amorphous InGaZnO4 (cooled at 3 K/ps), Ga atom (bonded to 4 O; 2.71 Å from the defect) at interstitial H (charge -1; as H on metal; nearest metals In at 1.9 Å, In at 2.0 Å, Ga at 2.7 Å, Ga at 2.8 Å and Zn at 3.0 Å)
functional: HSE06 on r2SCAN geometries
remark: such values missed their lab check; a learned potential made the glass; usually not the lowest form at this charge
⁷¹Ga quadrupole coupling constant (C_Q): -8.5 MHz